First-principles data

As$_{16}$Te$_{3}$ (R$\bar{3}$m) by r2SCAN+rVV10 → plasma frequency 1.57 eV, rms Fermi velocity 4.79 ×10⁵ m/s, resistivity times mean free path 107 ×10⁻¹⁶ Ω m², lowest plasma frequency 1.01 eV, highest plasma frequency 1.78 eV, resistivity times mean free path along best axis 85.8 ×10⁻¹⁶ Ω m²
Hf2Zr (I4/mmm) by r2SCAN → plasma frequency 5.49 eV, rms Fermi velocity 4.32 ×10⁵ m/s, resistivity times mean free path 7.57 ×10⁻¹⁶ Ω m², lowest plasma frequency 4.93 eV, highest plasma frequency 5.74 eV, resistivity times mean free path along best axis 6.88 ×10⁻¹⁶ Ω m²
GaPd$_{4}$TiZn$_{2}$ (P4/mmm) by r2SCAN → plasma frequency 4.91 eV, rms Fermi velocity 5.42 ×10⁵ m/s, resistivity times mean free path 11.7 ×10⁻¹⁶ Ω m², lowest plasma frequency 3.50 eV, highest plasma frequency 5.48 eV, resistivity times mean free path along best axis 9.52 ×10⁻¹⁶ Ω m²
CMgMnNi$_{2}$ (P4/mmm) by r2SCAN → plasma frequency 2.71 eV, rms Fermi velocity 3.22 ×10⁵ m/s, resistivity times mean free path 22.2 ×10⁻¹⁶ Ω m², lowest plasma frequency 2.59 eV, highest plasma frequency 2.95 eV, resistivity times mean free path along best axis 18.3 ×10⁻¹⁶ Ω m²